## gas-phase reaction B(NEtMe)3 → BH(NEtMe)2 + MeN=CHMe
transition-state theory on PBE0-D3(BJ) results
remark: not checked against measurements
log10 of the high-pressure rate constant in s⁻¹ (200 °C): -17.0
log10 of the high-pressure rate constant in s⁻¹ (300 °C): -11.6
log10 of the high-pressure rate constant in s⁻¹ (400 °C): -7.7